Calculated properties

Formula, Case, Method, Remark, Isotropic ⁶⁹Ga hyperfine coupling a [MHz], Axial ⁶⁹Ga hyperfine coupling b (A∥ = a + 2b) [MHz]
gallium(III) nitride (GaN), "lithium–iron complex (Li_Ga–Fe_Ga), charge +1, spin 3, about Cs symmetry, nucleus: Ga with 4 N at 1.93 to 1.96 Å, 3.2 Å from the atom with the most spin, mean of 2 alike, the lower in isotropic coupling's size of 2 such", DD-PBE0 on HSE06 geometries, may be spin-contaminated; the isotropic part lacks core polarization, -10.1, 1.07